[Boltzmann equation in the hybrid HSE06] ordered HgSn0.5Si0.5As2 (space group I-4), temperature: 300 (remark: without scattering by electrons, k-mesh untested): mean lattice thermal conductivity at 300 K by the Boltzmann equation in HSE06 = 1.35 W/(m K), lattice thermal conductivity in its worst direction at 300 K by the Boltzmann equation in HSE06 = 1.25 W/(m K), ratio of the best direction's lattice thermal conductivity to the worst's at 300 K by the Boltzmann equation in HSE06 = 1.13